DFT results

1. SnSiGe2 in P-4m2, at 1 GPa: PBEsol on HSE06 bands with spin–orbit coupling (remark: doubtful) hole mobility at 300 K (along c) 2984 cm²/(V s)
2. GeSi₂ in P3̄m1: PBEsol on HSE06 bands with spin–orbit coupling hole mobility at 300 K (along c) 982.8 cm²/(V s), hole mobility at 300 K (normal to the strained plane) 982.8 cm²/(V s)
3. 2H-WTe2 in P63/mmc: PBEsol on HSE06 bands with spin–orbit coupling hole mobility at 300 K (along c) 182.9 cm²/(V s)
4. CuPt-ordered InAlP₂, at 4 GPa: PBEsol on HSE06 bands with spin–orbit coupling (remark: doubtful) hole mobility at 300 K (along c) 70.79 cm²/(V s)